| formula | symmetry | theory | remark | ΔH_mix relative to Mo6C5 (C2/m) and Ta6C5 (C2/m) [meV per atom] |
|---|---|---|---|---|
| Ta2Mo4C5 | P1 | SOGGA | doubtful: it includes the strain energy of another functional's geometry | -8.497 |
| Ta4Mo2C5 | C2 | SOGGA | doubtful: it includes the strain energy of another functional's geometry | -10.26 |